Compound	Case	Functional	Remark	Result
(111) surface of silicon with every outermost atom terminated by a single hydrogen atom	etch step (*Si)SiI3 + H2O(g) → *SiH + SiI3(OH)(g) (H2O breaking the last Si-Si back bond), 1.15 nm² supercell	r2SCAN+rVV10	this method missed its lab check on barriers; a lower path may exist	reaction barrier measured from the adsorbed initial state 1.84 eV; transition-state energy relative to the separated reactants 1.60 eV; E(TS) − E(adsorbed products) 2.55 eV; largest forward energy span between any two states of the reaction profile, including desorption 1.84 eV
α-cristobalite SiO2(101) surface with a coverage of 4.9 F/nm²	etch step (*O)3SiF + Cl(g) → (*O)2SiClF + *O• (Cl• breaking the Si-O back bond, from the Si side), 1.63 nm² supercell	HSE06-D3(BJ)//r2SCAN+rVV10 with a CCSD(T) cluster correction	this method missed its lab check on barriers; a lower path may exist; semilocal DFT tends to lower or remove radicals' barriers	reaction barrier measured from the adsorbed initial state 1.96 eV; reverse activation barrier 0.54 eV; overall energy barrier (largest rise from any state to a later one) 1.96 eV
adsorbate-free Si(001)-2×1 with one Ge atom on the nearest crystallographically similar top site not bonded to the site	reaction SiH4(g) → SiH3* + H* (dissociative adsorption) at the two atoms of one dimer (bare Si and bare Si), surface cell area 2.36 nm²	RPBE//r2SCAN+rVV10	r2SCAN+rVV10 missed its lab check on barriers	activation energy with respect to the adsorbed reactant 0.17 eV; transition-state energy relative to the separated reactants 0.32 eV; barrier for the reverse reaction 1.99 eV; overall energy barrier (largest rise from any state to a later one) 0.32 eV
amorphous Si3N4 with surface densities of 4.3 NH2 and 4.3 NH per nm²	reaction N-H* + SiH3Cl → N-SiH3* + HCl, 1.16 nm² surface unit cell	HSE06-D3(BJ)//r2SCAN+rVV10	r2SCAN+rVV10 missed its lab check on barriers; its edge-sharing tetrahedra may be unusually reactive; one patch of a glass that a learned potential made; the slab has a lower form	energy barrier with respect to the adsorbed state 0.69 eV; transition-state energy relative to the separated reactants -0.35 eV